formula	case	method	remark	peak energy of the O K-edge absorption (5th of 5 peaks) [eV]
InGaZnO₄ in a low-density amorphous state at 5.53 g/cm³	O atom (neighbours Zn at 1.91 Å (which has 4 O), Zn at 2.04 Å (4 O), In at 2.18 Å (6 O), In at 2.25 Å (5 O)), no defects, quench #1, broadening = 1 eV, energy calibrated to expt. ZnO peak	r2SCAN with a full core hole	such values missed their lab check; a learned potential made the glass	546.0